Calculated properties

Within HSE, Na₂NbVN₄ in P4mm is found to have a calculated least direct gap of 0.73 eV.
Within HSE, HgAl2Te4 in I-4 is found to have a calculated least direct gap of 1.96 eV.
Within HSE, K3PdF5 in C2/m is found to have a calculated least direct gap of 3.72 eV.
Within r²SCAN, NaCaVO₄ in Cmcm is found to have a calculated least direct gap of 4.11 eV.
LiBeSb in F-43m was studied in HSE, where its calculated least direct gap equals 2.61 eV, its density equals 4.56 g/cm³ and its energy above competing phases equals -25 meV/atom.
Mg3MoO6 in R-3 was studied in r2SCAN+U, where its calculated least direct gap equals 2.99 eV.
RbNaNb2O6 in Amm2 was studied in r²SCAN, where its calculated least direct gap equals 3.05 eV.
Within r²SCAN, magnesium nitride in R-3c is found to have a calculated least direct gap of 1.82 eV. Measurements on Mg3N2 (anti-bixbyite, Ia-3) find a band gap of 2.8 eV.
Within HSE, cesium hexachloroniobate(V) in R-3 is found to have a calculated least direct gap of 3.43 eV.
Within HSE, pyrite-type MgSe₂ in Pa-3 is found to have a calculated least direct gap of 2.87 eV.
Within HSE, Ca₅(BO₃)₃F in Cm is found to have a calculated least direct gap of 6.04 eV.
Within r2SCAN+rVV10, CaHSeI in Ima2 is found to have a calculated least direct gap of 3.71 eV.
KHf₂N₃ in I4/mmm was studied in HSE, where its calculated least direct gap equals 2.54 eV and its density equals 7.91 g/cm³.
NaBaCuO₃ in P2/m was studied in HSE, where its calculated least direct gap equals 2.58 eV.
In₂Te₂Se in Cc was studied in r²SCAN, where its calculated least direct gap equals 1.36 eV and its calculated band gap with spin-orbit coupling equals 1.19 eV.
WO3 in I4mm was studied in HSE, where its calculated least direct gap equals 3.04 eV. Measurements on WO3 (P21/c) find a smallest direct gap of 3.5 eV (direct optical gap, photoelectrochemical).